Calculated properties

Q: What does PBEsol give for Ba_Lu (site 2 of 3) in YLuO₃ (Cm) (1 in 6)?
A: The substitution energy is 4.9 eV.

Q: What does MACE-MPA-0 (machine-learned potential) give for Pb substituting for Na (site 3 of 3) in Na3InCl6 (R3) (1 in 9)?
A: The substitution energy is 2.2 eV.

Q: What does HSE06+D3(BJ) give for Br_Se (next to 2 Ta and 1 Zr) in Zr₂TaSe₆ (P-1) (1 in 24) (remark: doubtful: it includes the strain energy of another functional's geometry)?
A: The substitution energy is -0.6 eV.

Task: estimate the MACE-MPA-0 (machine-learned potential) result for Zr_Mo in Mo₃Al₂C (P4₁32) (1 in 12).
Answer: substitution energy -0.7 eV

Task: estimate the SevenNet-0 (machine-learned potential) result for Cd_Ca in CaScS₂ (R-3m) (1 in 7).
Answer: substitution energy 2.8 eV

Task: estimate the HSE06 result for P_C (site 1 of 8) in NbSi₃C₄ (Pm) (1 in 16) (remark: doubtful: it includes the strain energy of another functional's geometry).
Answer: substitution energy 1.4 eV

Task: estimate the HSE06+D3(BJ) result for In_Sn (site 3 of 3) in NbSn₃S₇Se (P3m1) (1 in 9).
Answer: substitution energy 0.9 eV

Task: estimate the r2SCAN result for Bi_Te (3-fold site) in Cr₄VTe₈ (P-3m1) (1 in 16).
Answer: substitution energy 1.5 eV

Q: What does PBEsol give for Br_O (2-fold site) in Ba₅V₅O₁₄ (P-3m1) (1 in 14) (remark: doubtful)?
A: The substitution energy is 3.3 eV.

Q: What does MACE-MPA-0 (machine-learned potential) give for Fe_Mo in MoP (P3m1) (1 in 18)?
A: The substitution energy is 0.9 eV.

Task: estimate the SOGGA result for Cd_Mg in MgScCu₂ (Fm-3m) (1 in 8).
Answer: substitution energy -0.1 eV

Q: What does PBEsol give for V substituting for Ag in orthorhombic AgCNS (Pnnm) (1 in 8)?
A: The substitution energy is 0.5 eV.